First-principles data

[r²SCAN+rVV10] As2SeS2 in Cm, #8: crystal density = 3.63 g/cm3, cohesive energy per atom = 3.12 eV per atom
[DFT-r2SCAN] La3SiBi2 in Cmcm: crystal density = 7.05 g/cm3, formation energy with respect to competing phases = 104 meV/atom, cohesive energy per atom = 4.54 eV per atom, Fermi-level density of states = 0.40 per eV per atom
[r²SCAN+rVV10] TlNbO4 in I41md, #109: crystal density = 7.74 g/cm3, formation energy with respect to competing phases = 94 meV/atom, cohesive energy per atom = 5.42 eV per atom
[r²SCAN+U] Ra3Sr2Fe3O12 in R3, #146: crystal density = 6.89 g/cm3, formation energy with respect to competing phases = 41 meV/atom